Simulation summary

formula; space group; system; functional; density of states within about 0.4 eV of the Fermi level [states/eV per atom]
BaPdRhCd; Pmn21; -; HSE; 0.432
Zr2PbC MAX phase; -; -; r²SCAN; 0.409
Ti3Si2; No. 127; W-for-Ti substitution (4-fold site), 1/18 substitution; r²SCAN+rVV10; 0.649
Ag3Cu5; Cmmm; -; GGA-PBEsol; 0.281
Zr2S3; No. 163; neutral Zr-site vacancy (site 3 of 3), simulation box of 40 atoms; r²SCAN+SOC; 0.384
FeCoPd2P2; No. 115; As-for-P substitution, 1/8 substitution; GGA-PBEsol; 0.665
Mg2Si; No. 129; neutral O interstitial, simulation box of 24 atoms; vdW-DF; 0.219
HfTaSe4; P-3m1; neutral Ta vacancy, 36-atom cell; LDA; 0.375